First-principles data

Crystal  Symmetry  Case  Theory  Remark  Result
RhCu2Al2  Cm  -  LDA  -  density of states within about 0.2 eV of the Fermi energy 0.322 states/eV per atom
VSnTaS6  P3m1  -  optPBE-vdW  -  density of states within about 0.2 eV of the Fermi energy 0.396 states/eV per atom; spin polarisation in the vicinity of the Fermi level 47.59 %; maximum local spin moment 1.170 μB
MgVN2  R-3m  -  WC  -  density of states within about 0.2 eV of the Fermi energy 0.610 states/eV per atom; average electron speed at the Fermi level 2.832 10⁵ m/s
NbIr3  P63/mmc  -  LDA  -  density of states within about 0.2 eV of the Fermi energy 0.364 states/eV per atom
V5Mo  P-3m1  +2.4% biaxial strain parallel to (0001)  LDA  -  density of states within about 0.2 eV of the Fermi energy 1.379 states/eV per atom
Hf6TeSe3  Amm2  +1.5% biaxial strain in the (001) plane, other dimensions held  MVS  -  density of states within about 0.2 eV of the Fermi energy 0.304 states/eV per atom
L11 PtCu  R-3m  -  WC  -  density of states within about 0.2 eV of the Fermi energy 0.436 states/eV per atom; average electron speed at the Fermi level 7.266 10⁵ m/s; Drude plasma energy ħω_p averaged over directions 6.918 eV; intraband plasma energy for polarisation parallel to the basal plane 7.744 eV; unscreened plasma frequency along c 4.861 eV; orientation-averaged ρλ product 8.346 10⁻¹⁶ Ω m²
ZrRh2Ga  I4/mmm  -  vdW-DF-C09  -  density of states within about 0.2 eV of the Fermi energy 0.285 states/eV per atom; average electron speed at the Fermi level 6.661 10⁵ m/s
TaW3Mo4  Pmmm  -  HSE12s  -  density of states within about 0.2 eV of the Fermi energy 0.432 states/eV per atom; G_VRH 151.8 GPa; isotropic Young's modulus in the Voigt–Reuss–Hill (VRH) scheme 390.0 GPa; isotropic Poisson ratio (VRH) 0.284; speed of sound (longitudinal, polycrystalline) 5.856 km/s; polycrystalline shear wave velocity 3.215 km/s
PtCoO2  R-3m  -  LDA  -  density of states within about 0.2 eV of the Fermi energy 0.205 states/eV per atom; average electron speed at the Fermi level 5.737 10⁵ m/s; Drude plasma energy ħω_p averaged over directions 4.668 eV; intraband plasma energy for polarisation parallel to the basal plane 5.715 eV; orientation-averaged ρλ product 19.77 10⁻¹⁶ Ω m²; ρλ perpendicular to the c-axis 13.19 10⁻¹⁶ Ω m²
ZrPt2Se6  P-3m1  under an applied pressure of 8 GPa  GFN1-xTB (tight binding)  -  density of states within about 0.2 eV of the Fermi energy 0.741 states/eV per atom
Ni4InSb  C2/m  -  GGA-PBEsol  -  density of states within about 0.2 eV of the Fermi energy 0.653 states/eV per atom
Zr4C2TeSe  P-6m2  -  TPSS  -  density of states within about 0.2 eV of the Fermi energy 0.221 states/eV per atom
CuAl  Pm-3m  +0.8% biaxial strain in the (001) plane  r²SCAN  -  density of states within about 0.2 eV of the Fermi energy 0.277 states/eV per atom; average electron speed at the Fermi level 8.953 10⁵ m/s
BaGa4  I4/mmm  -  r²SCAN+D3(BJ)  -  density of states within about 0.2 eV of the Fermi energy 0.235 states/eV per atom
Sr2PtPd3  R-3m  -  PBEsol+SOC  -  density of states within about 0.2 eV of the Fermi energy 0.572 states/eV per atom
Hf2Ti2O  P4/mmm  +2% [110] uniaxial strain  rev-vdW-DF2  -  density of states within about 0.2 eV of the Fermi energy 0.803 states/eV per atom; energy difference ΔE with respect to the unstrained lattice 3.814 meV/atom; σ (uniaxial, tension positive) 3.990 GPa
La2Ag2Al  Immm  -  PBEsol+U  -  density of states within about 0.2 eV of the Fermi energy 1.032 states/eV per atom
Rb2Cd2H4ClF  I4/mmm  -  LDA  -  density of states within about 0.2 eV of the Fermi energy 0.078 states/eV per atom
LuCoIrGe2  I-4m2  -0.75% biaxial strain parallel to (001)  HSE  -  density of states within about 0.2 eV of the Fermi energy 0.223 states/eV per atom; energy difference ΔE with respect to the unstrained lattice 1.652 meV/atom; direction-averaged in-plane stress σip (positive for tension) -2.159 GPa
Zr6C2B  P-31m  -  LDA (VWN)  -  density of states within about 0.2 eV of the Fermi energy 0.792 states/eV per atom
SrMgCu2Cd2  P-3m1  -  HSE  -  density of states within about 0.2 eV of the Fermi energy 0.361 states/eV per atom
V3WAl2C2  P3m1  -  HSE  -  density of states within about 0.2 eV of the Fermi energy 0.413 states/eV per atom
Sc3As2S  P-3m1  -  LDA  -  density of states within about 0.2 eV of the Fermi energy 0.295 states/eV per atom
Ni3InSn2  P6/mmm  +3% biaxial strain parallel to (0001)  SG4  -  density of states within about 0.2 eV of the Fermi energy 0.366 states/eV per atom; energy difference ΔE with respect to the unstrained lattice 22.10 meV/atom; direction-averaged in-plane stress σip (positive for tension) 6.588 GPa
TaNbWCu3  Pm  -  SG4  -  density of states within about 0.2 eV of the Fermi energy 0.741 states/eV per atom
Mn3FeAl4  P4/mmm  -  r²SCAN  doubtful: it relaxed to a cell whose proportions differ from the given one's by over 8%  density of states within about 0.2 eV of the Fermi energy 0.554 states/eV per atom; spin polarisation in the vicinity of the Fermi level -48.69 %; maximum local spin moment 2.862 μB
Ti6PdIn  Pm-3  -  mBEEF  doubtful: the average over energy may be far from the value at the Fermi level itself, and can even change the other way  density of states within about 0.2 eV of the Fermi energy 1.143 states/eV per atom
Sn7Si  P-43m  -  HSE  -  density of states within about 0.2 eV of the Fermi energy 0.013 states/eV per atom
ZrTiC  C2/m  -  LDA  -  density of states within about 0.2 eV of the Fermi energy 0.642 states/eV per atom
HfW2ZrSi4  Pm  -  optB88-vdW  -  density of states within about 0.2 eV of the Fermi energy 0.276 states/eV per atom
MoRuAl  I4mm  -  TM  -  density of states within about 0.2 eV of the Fermi energy 0.507 states/eV per atom; average electron speed at the Fermi level 4.414 10⁵ m/s; Drude plasma energy ħω_p averaged over directions 4.593 eV; intraband plasma energy for polarisation parallel to the basal plane 4.677 eV; unscreened plasma frequency along c 4.420 eV; orientation-averaged ρλ product 11.88 10⁻¹⁶ Ω m²